Computed values

formula  case  theory  remark  quadrupole coupling C_Q of ¹⁷O [MHz]
amorphous InGaZnO4 with a low mass density of 5.24 g cm⁻³  O atom (bonded to 1 In and 2 Zn at 1.83 to 2.11 Å), no defects, quench #6  HSE06 on r²SCAN geometries  such values missed their lab check; a learned potential made the glass  5.36